GGA-PBE predicts that In2GaAlSb4 in Pmm2 has a lattice constant a of 4.545 Å, a b lattice parameter of 9.089 Å and a length of lattice vector c of 6.434 Å.

r²SCAN predicts that a scandium dopant on a titanium site (site 2 of 3) in TaTi3Si4 in Pmmm (1 in 12) has a lattice constant a of 3.620 Å, a b lattice parameter of 4.391 Å, a length of lattice vector c of 7.542 Å, a doped-site bond distance d_avg, averaged over the 12 nearest neighbours of 2.860 Å and a ΔV/V (per-atom volumes) of 1.431 %.